Computed values

RPBE//r2SCAN+rVV10 predicts that an inhibitor layer of diethyl sulfide (bound by Et2S → C4H9S* + ½ H2) on pristine Cu(111) (supercell area of 1.48 nm²) (remark: r2SCAN+rVV10 missed its lab check on layers' densities and losses; the full layer is unfavourable at 200 °C and 100 Pa) has a differential reaction energy per molecule between coverages of 2 and 2.7 nm⁻² of 1.69 eV and a differential reaction energy per molecule between coverages of 2.7 and 3.4 nm⁻² of 2.38 eV.
rev-vdW-DF2//r2SCAN+rVV10 gives an inhibitor layer of benzoic acid (bound by PhCOOH → C7H5O2* + ½ H2) on pristine W(110) (supercell area of 1.48 nm²) (remark: r2SCAN+rVV10 missed its lab check on layers' densities and losses) a differential reaction energy per molecule between coverages of 0 and 0.7 nm⁻² of -3.90 eV, a differential reaction energy per molecule between coverages of 0.7 and 1.3 nm⁻² of -4.22 eV, a differential reaction energy per molecule between coverages of 1.3 and 2 nm⁻² of -4.27 eV and a differential reaction energy per molecule between coverages of 2 and 2.7 nm⁻² of -1.02 eV.